| Compound | Symmetry | Method | Mean atomic volume [Å3/atom] |
|---|---|---|---|
| Mg-La-Y compound Mg₅La₄Y | No. 123 | PET-OMat-S (machine-learned potential) | 30.4 |
| TiZr2TaSe8 | C2/m | r2SCAN+D3(BJ) | 23.7 |